r2SCAN+rVV10//rev-vdW-DF2 gives the reaction MoO2(acac)2* → MoO2(CH3C(O)CC(CH3)O)(acac)* + H* on Mo(110) precovered with 1.1 acac per nm² (1.75 nm² cell, acac: acetylacetonate) (remark: the same calculation in rev-vdW-DF2 missed its lab check on clean surfaces' barriers; the program warned about an electronic state; the barrier may be far too high, as the path may not begin at the reactant's lowest pose; the search may have missed a lower arrangement of the layer) an E_TS − E_IS, with the adsorbed reactant as initial state of 0.98 eV.